crystal	space group	case	functional	remark	result	lab value
B19′ NiTi	-	-	DFT (PBEsol)	-	density of states within about 0.2 eV of the Fermi level 0.712 states/eV per atom; mean Fermi velocity 1.994 10⁵ m/s	-
trigonal SnPb$_3$I$_8$	P$\bar{3}$m1	-	PBE+D3(BJ)	-	density 5.866 g/cm³; mean distance to the nearest neighbour 3.212 Å; lattice constant a 9.072 Å; lattice constant c 6.972 Å; mean distance from Pb to its 6 nearest neighbours 3.238 Å; mean distance from Sn to its 6 nearest neighbours 3.194 Å	-
WMoS$_3$Se	-	sheet	r2SCAN meta-GGA	doubtful	ionization potential 6.1 eV	-
hexagonal mercury (Hg)	P6$_3$/mmc	(11$\bar{2}$0) facet, slab thickness = 11.4 Å	DFT (PBEsol)	-	surface energy 0.3 J/m²	-
orthorhombic MgZnSnO$_4$	Imma	-	MACE-MPA-0 (machine-learned potential)	-	volume 12 Å³ per atom	-
layered hexagonal AlN	P63/mmc	(10-10) surface, 8.6 Å film	CHGNet 0.3.0 (machine-learned potential)	-	surface energy 1.4 J/m²	-
PtSSe	P3m1	neutral F interstitial, 24-atom cell	PBE+D3(BJ)	doubtful	net spin moment of the cell 0.248 μB; largest spin moment on one atom 0.013 μB	-
C2As2Te	P-3m1	neutral C vacancy, 35-atom cell	rSCAN	-	density of states within about 0.4 eV of the Fermi level 0.214 states/eV per atom	-
Hf2TiC3	Cmmm	(010) surface, 6.8 Å film	r2SCAN+rVV10	-	density of states within about 0.2 eV of the Fermi level 0.199 states/eV per atom	-
α-Ga$_4$GeO$_8$	C2/m	neutral missing oxygen atom (next to 2 Ga and 1 Ge), 26-atom supercell, referenced to the pure elements	MACE-MPA-0+D3(BJ) (machine-learned potential)	-	formation energy 4.7 eV	-
tetragonal ScNi$_2$Si$_2$	I4/mmm	neutral antisite nickel on the silicon sublattice, 25-atom supercell, referenced to the pure elements	MACE-MPA-0 (machine-learned potential)	-	formation energy 1.4 eV	-
Na3As-type sodium antimonide	-	-	DFT-LDA	-	formation energy -0.4 eV per atom	formation enthalpy = -47.2 kcal/mol (Na3Bi type, 298 K)